Computed values

ωB97X-D3(BJ) predicts that the Sn(OH)Cl3 + H2O → Sn(OH)2Cl2 + HCl TS (protolysis, gas phase) (singlet PES) has a r(Sn–Cl) for the bond being broken of 2.91 angstrom, a Mayer bond order of the breaking Sn–Cl bond of 0.36, a r(H–O) for the bond being broken of 1.28 angstrom, a Mayer bond order of the breaking H–O bond of 0.34, a length of the forming Sn–O bond of 2.03 angstrom and a MBO(Sn···O) for the bond being formed of 0.71.
ωB97X-D3(BJ) predicts that the vapor-phase conversion of Sn(CH3)2Cl2 and Al(CH3)3 into Sn(CH3)3Cl and Al(CH3)2Cl by exchange of ligands has a reacting Sn-Cl bond length in reactant 1 of 2.32 angstrom, a Mayer's bond order for the reacting tin-chlorine bond in the first-listed reactant of 0.96, a Hirshfeld atomic charge on tin in reactant 1 of 0.55 e, a length of the reacting Al–C bond in the second reactant of 1.96 angstrom, a Mayer bond order (MBO) of the reactive Al–C bond in the second reactant of 1.05 and a q_Hirshfeld(Al) in reactant 2 of 0.59 e.